AgMg2InTe4 (I-42m), face: (1 0 2)
functional: a search for surface states (r2SCAN+rVV10)
calculated band gap at the surface: 1.52 eV

Ge2O6Pb (#136)
functional: r2SCAN meta-GGA
average volume per atom: 10.8 Å³ per atom

As2Cu3O8 (#2)
functional: HSE06 hybrid DFT
calculated smallest valence-to-conduction band separation at the same k-point: 3.95 eV
density ρ: 4.86 g cm⁻³
energy relative to competing phases: -15 meV/atom
lab value: As2Cu3O8 (monoclinic, P21/c): density = 5.16 g/cm³

MnPdTe4 (C2/m)
functional: r2SCAN+rVV10
layer exfoliation energy: 28.85 meV Å⁻²

La3STe2 (#164)
functional: r2SCAN+rVV10
bulk modulus: 67 GPa

O2Rb2SSn (#63), (110) surface, atoms: as cut, against: Si
functional: r2SCAN+rVV10
semi-local DFT ionization potential (IP): 3.11 eV
depth of the conduction band minimum below the vacuum level in semilocal DFT: 0.35 eV

F48FeIn8P7 (#1), (01-1) surface
functional: r2SCAN meta-GGA
surface energy γ: 0.07 J/m^2

CeLiO2 (#14)
functional: r2SCAN meta-GGA
rigidity modulus: 54 GPa
elastic modulus: 140 GPa

Al11LaMn (#12), (001) surface
functional: RPBE
RPBE adsorption energy of N: -0.96 eV

CuMg31O32 (#123)
functional: r2SCAN0
remark: the magnetic order is undecided
magnetization M: 0.02 μB per atom

F48Mo7Se (#229), (111) surface
functional: r2SCAN+rVV10
surface energy γ: 0.01 J/m^2

alpha-MnMoO4-type CrO4V, (001) surface
functional: r2SCAN+U+rVV10
surface energy γ: 1.06 J/m^2

Na3O4P (#31)
functional: HSE06 hybrid DFT
calculated smallest valence-to-conduction band separation at the same k-point: 5.83 eV

ordered Mg0.8Cd0.2Te (#156), Tl substitutional on Mg
functional: the study of a defect (r2SCAN+rVV10, against HSE06's band edges, with one trapped carrier's self-interaction removed)
E_form (mid-gap Fermi level, growth conditions favoring the defect): 0.77 eV

O8PbTiZr2 (#3)
functional: r2SCAN meta-GGA
calculated band-gap energy: 2.46 eV

ordered Sb2Se2.625S0.375 (#2), Na substitutional on Sb
functional: the study of a defect (r2SCAN+rVV10, along one configuration coordinate)
defect Huang-Rhys factor S: 85.4

Al4AsBi3 (#121)
functional: r2SCAN+rVV10
remark: with spin-orbit coupling
energy relative to competing phases: 75 meV/atom

ordered Ta0.5Nb0.5O2 (#12), (110) surface
functional: r2SCAN meta-GGA
surface energy γ: 1.10 J/m^2

ε-Fe2N-type CW2
functional: r2SCAN meta-GGA
surface energy γ of the lowest-energy face in its most stable termination at the carbon-rich limit: 2.49 J/m^2
work function of the most stable termination of the lowest-energy surface in the C-rich limit: 4.72 eV

Ga4In2O9 (#165)
functional: HSE06 with spin-orbit coupling where it matters, at 300 K
electron density-of-states effective mass (HSE06): 0.24 m_0

BiSSbTe2 (#160)
functional: r2SCAN+rVV10
layer exfoliation energy: 19.1 meV Å⁻²
ionisation energy of a free-standing layer: 5.406 eV
areal magnetization of an isolated monolayer: 0 μB per nm²
calculated offset of the lowest direct gap above the band gap Eg in a free-standing single layer: 0.27 eV
calculated Eg(monolayer) − Eg(bulk): 0.59 eV

ZnSnBi2 (I-42d), (110) surface
functional: r2SCAN+rVV10
surface energy γ: 0.52 J/m^2

Fe6Ge6Na (#71)
functional: r2SCAN meta-GGA
density ρ: 7.30 g cm⁻³
energy relative to competing phases: 28 meV/atom
cohesion energy: 4.08 eV atom⁻¹
DOS at EF: 0.37 per eV per atom

Sc5Te3 (#62)
functional: r2SCAN meta-GGA
average volume per atom: 23.0 Å³ per atom

NaV2O4 (Pnma)
functional: r2SCAN+U
rigidity modulus: 79 GPa
elastic modulus: 203 GPa

Cu2GeHgS3Te (#8)
functional: r2SCAN meta-GGA
formation enthalpy: -0.29 eV atom⁻¹

Cu4Ge (I4/m), (231) surface
functional: r2SCAN meta-GGA
E_vac − EF: 4.80 eV

CoSb2Sc3 (#62)
functional: r2SCAN meta-GGA
calculated band-gap energy: 0.00 eV

O4PSc (#62)
functional: r2SCAN+U
formation enthalpy: -3.21 eV atom⁻¹

La5N4 (#71), (001) surface
functional: r2SCAN meta-GGA
surface energy γ: 0.83 J/m^2

ThAl12 (I4/mmm), (211) surface
functional: r2SCAN meta-GGA
surface energy γ: 1.04 J/m^2

CaMg23S32Zn8 (#111)
functional: r2SCANh
average volume per atom: 22.1 Å³ per atom